SiO2 on Si0.75Ge0.25(001) strained to Si, Si dangling bond (backed by two Si and one Ge, a model of the Pb1 centre) with added O near the interface, 1.0 Å into the Si0.75Ge0.25 from interface 1 by HSE06 hybrid DFT (remark: one site in one model; the site was built around H, so may be tight; a lower structure may be missing; the passivant also bonds to other atoms; its rebonding leaves an atom further out short of a bond; its depth differs with its charge; not checked against measurements) → passivation reaction energy (negative if exothermic) exchanging atoms with O2 molecules (Fermi level at mid-gap of Si0.75Ge0.25) -4.17 eV, passivation reaction energy (negative if exothermic) from H2O, releasing H2 (Fermi level at mid-gap of Si0.75Ge0.25) -1.55 eV
a Ga dangling bond (backed by two As and one O) with added O near the interface of Al2O3 on cation-terminated In0.5Ga0.5As(001), 0.4 Å into the In0.5Ga0.5As from interface 1, the upper cation-terminated (001) face of In0.5Ga0.5As against Al2O3 by r2SCAN meta-GGA (remark: one site in one model; the site was built around H, so may be tight; a lower structure may be missing; the passivant also bonds to other atoms; not checked against measurements) → passivation reaction energy (negative if exothermic) exchanging atoms with O2 molecules (Fermi level at mid-gap of In0.5Ga0.5As) -1.98 eV, passivation reaction energy (negative if exothermic) from H2O, releasing H2 (Fermi level at mid-gap of In0.5Ga0.5As) 0.51 eV
a Si dangling bond (backed by three O) with added O near the interface of SiO2 on Si0.5Ge0.5(001) strained to Si, 3.2 Å into the amorphous SiO2 from interface 2 by HSE06 hybrid DFT (remark: one site in one model; the site was built around H, so may be tight; a lower structure may be missing; the passivant also bonds to other atoms; not checked against measurements) → passivation reaction energy (negative if exothermic) exchanging atoms with O2 molecules (Fermi level at mid-gap of Si0.5Ge0.5) -4.68 eV, passivation reaction energy (negative if exothermic) from H2O, releasing H2 (Fermi level at mid-gap of Si0.5Ge0.5) -2.07 eV